First-principles data

PET-OMAD-S (machine-learned potential) gives ordered Mg₀.₅Cd₀.₅Se₀.₅S₀.₅ in Cm, #8 a formation energy of -0.95 eV/atom.

PBE+D3(BJ) gives LaLuO₃ in P3m1, #156 (remark: doubtful: it includes the strain energy of another functional's geometry) a formation energy of -3.53 eV/atom.

MACE-MPA-0 (machine-learned potential) predicts that BaNbS3 in P63/mmc has a formation energy of -1.47 eV/atom.

r2SCAN meta-GGA gives Ti2N2O in Cmc21 a formation energy of -2.04 eV/atom.

PET-OMat-S (machine-learned potential) gives a free-standing 2D crystal of ordered InSe₀.₅Te₀.₃₇₅S₀.₁₂₅ a formation energy of -0.45 eV/atom.

r2SCAN meta-GGA gives Ge₃CSi₄O₁₆ in C2, #5 a formation energy of -2.26 eV/atom.

r2SCAN+rVV10 predicts that a free-standing 2D crystal of 1T-HfSe₂ (1 layer) (remark: doubtful: it includes the strain energy of another functional's geometry) has a formation energy of -1.48 eV/atom.

Experimentally, AlAs (F-43m) has a formation enthalpy of -116.3 kJ/mol (cubic, 298 K). LAK gives zinc blende AlAs (remark: doubtful: it includes the strain energy of another functional's geometry) a formation energy of -0.59 eV/atom.